First-principles data

Compound  Case  Method  Dipole moment [D]  HOMO energy [eV]  Computed HOMO-LUMO gap [eV]  Zero-point energy [kJ/mol]  Standard entropy at 298 K [J/(mol K)]
gaseous Cu(dmap)2  dmap: 1-dimethylamino-2-propoxide  PBE0-D3(BJ)  0.17  -5.54  4.61  907.8  567